First-principles data

formula; symmetry; case; theory; result
rock-salt YSb; Fm-3m; (001) surface, 15.3 Å film; PBEsol; N(E) within ~0.2 eV of EF 0.145 states/eV per atom
BiSb; -; (11-20) film, about 9 Å thick, with Sn for the outermost Sb; PBEsol; N(E) within ~0.2 eV of EF 0.473 states/eV per atom
CrSb; -; thin (10-10)-oriented layer, around 10 angstroms thick, outermost antimony swapped out for germanium; PBEsol; "N(E) within ~0.2 eV of EF 0.739 states/eV per atom; near-EF spin polarization -1.61 %; largest atomic spin magnetic moment 3.455 Bohr magnetons"
(001) TiLaGe2 surface; Cmcm; 8.3 Å thick film; PBE; N(E) within ~0.2 eV of EF 1.055 states/eV per atom